Computed values

otherwise hydrogen-covered silicon (110) face, band of the Ge-H stretch of GeH bonded to two Ge (one mode per cell) at the reacting site after the step GeH3* → GeH* + H2(g) (at two bonded surface atoms (Ge-GeH3 and Ge-H)), simulation cell of 1.3 nm² by rev-vdW-DF2 (remark: the product may have lower forms) => harmonic normal-mode frequency 1826 cm^-1
α-quartz SiO2 in P3221, B on Si's site next to interstitial Cu, charge +1, C1 symmetry, local vibrational mode: the highest of 3 by HSE06 at r2SCAN's lattice (remark: its lab check passed, but had no case like this; may lie within the host's longitudinal optical band) => mode frequency (harmonic) 1287 cm^-1